DFT results

According to r2SCAN meta-GGA, LaIn$_3$S$_6$ (P2$_1$/m) has a frequency of the strongest IR mode of 188 1/cm, an absolute infrared intensity of the most intense band of 1309 km/mol, a sum of infrared (IR) band intensities of 5198 km/mol and a frequency of the highest polar LO mode of 333 1/cm.

At the r2SCAN and HSE06 level, LaRuF$_6$ (Fm$\bar{3}$m) shows a frequency of the strongest IR mode of 483 1/cm, an absolute infrared intensity of the most intense band of 2861 km/mol, a sum of infrared (IR) band intensities of 3337 km/mol and a frequency of the highest polar LO mode of 617 1/cm.

At the r2SCAN meta-GGA level, MgAgP (F$\bar{4}$3m) shows a frequency of the strongest IR mode of 266 1/cm, an absolute infrared intensity of the most intense band of 1419 km/mol, a sum of infrared (IR) band intensities of 1549 km/mol and a frequency of the highest polar LO mode of 328 1/cm.

At the r2SCAN meta-GGA level, AgHg$_3$SbO$_6$ (R$\bar{3}$c) shows a frequency of the strongest IR mode of 471 1/cm, an absolute infrared intensity of the most intense band of 1642 km/mol, a sum of infrared (IR) band intensities of 5377 km/mol and a frequency of the highest polar LO mode of 661 1/cm.

At the r2SCAN meta-GGA level, Rb$_3$MgH$_5$ (I4/mcm) shows a frequency of the strongest IR mode of 549 1/cm, an absolute infrared intensity of the most intense band of 5481 km/mol, a sum of infrared (IR) band intensities of 12010 km/mol and a frequency of the highest polar LO mode of 1311 1/cm.

At the r2SCAN+rVV10 and r2SCAN level, Sr$_2$ZnAs$_2$ (Ibam) shows a frequency of the strongest IR mode of 160 1/cm, an absolute infrared intensity of the most intense band of 345 km/mol, a sum of infrared (IR) band intensities of 1383 km/mol and a frequency of the highest polar LO mode of 219 1/cm.

According to r2SCAN meta-GGA, Cu$_2$C$_5$NH$_4$SCl (Pc) has a frequency of the strongest IR mode of 1610 1/cm, an absolute infrared intensity of the most intense band of 500 km/mol, a sum of infrared (IR) band intensities of 1406 km/mol and a frequency of the highest polar LO mode of 3185 1/cm.

At the r2SCAN+rVV10 and r2SCAN level, MgCl$_2$·H$_2$O (Pnma) shows a frequency of the strongest IR mode of 3617 1/cm, an absolute infrared intensity of the most intense band of 1301 km/mol, a sum of infrared (IR) band intensities of 3682 km/mol and a frequency of the highest polar LO mode of 3668 1/cm.

According to r2SCAN meta-GGA, SrCa5S6 (C2/m) has a frequency of the strongest IR mode of 212 1/cm, an absolute infrared intensity of the most intense band of 1309 km/mol, a sum of infrared (IR) band intensities of 5155 km/mol and a frequency of the highest polar LO mode of 341 1/cm.

At the r2SCAN meta-GGA level, Ca$_3$Ta$_2$O$_8$ (C2/c) shows a frequency of the strongest IR mode of 532 1/cm, an absolute infrared intensity of the most intense band of 1094 km/mol, a sum of infrared (IR) band intensities of 11077 km/mol and a frequency of the highest polar LO mode of 789 1/cm.

At the r2SCAN+rVV10 and r2SCAN level, C$_4$H$_3$Cl$_4$O$_4$Rb (P$\bar{1}$) shows a frequency of the strongest IR mode of 2001 1/cm, an absolute infrared intensity of the most intense band of 4341 km/mol, a sum of infrared (IR) band intensities of 10319 km/mol and a frequency of the highest polar LO mode of 3134 1/cm.

At the r2SCAN meta-GGA level, perovskite LaLuO$_3$ shows a frequency of the strongest IR mode of 223 1/cm, an absolute infrared intensity of the most intense band of 740 km/mol, a sum of infrared (IR) band intensities of 4557 km/mol and a frequency of the highest polar LO mode of 599 1/cm.

At the r2SCAN+U and HSE06 level, MnVSbO$_6$ (Pbcn) shows a frequency of the strongest IR mode of 771 1/cm, an absolute infrared intensity of the most intense band of 1049 km/mol, a sum of infrared (IR) band intensities of 8481 km/mol and a frequency of the highest polar LO mode of 877 1/cm.

According to r2SCAN+rVV10 and r2SCAN, AsSeS (P2$_1$) has a frequency of the strongest IR mode of 304 1/cm, an absolute infrared intensity of the most intense band of 118 km/mol, a sum of infrared (IR) band intensities of 370 km/mol and a frequency of the highest polar LO mode of 370 1/cm.

According to r2SCAN meta-GGA, Cs$_2$Li$_2$TiO$_4$ (P$\bar{1}$) has a frequency of the strongest IR mode of 671 1/cm, an absolute infrared intensity of the most intense band of 974 km/mol, a sum of infrared (IR) band intensities of 4818 km/mol and a frequency of the highest polar LO mode of 800 1/cm.

According to r2SCAN meta-GGA, ScNbCo$_2$Sb$_2$ (Pmn2$_1$) has a frequency of the strongest IR mode of 255 1/cm, an absolute infrared intensity of the most intense band of 775 km/mol, a sum of infrared (IR) band intensities of 3569 km/mol and a frequency of the highest polar LO mode of 313 1/cm.